Computed values

When GdBN2 (No. 167) is calculated with r2SCAN+rVV10, the conduction-band effective mass is 0.64 m_0.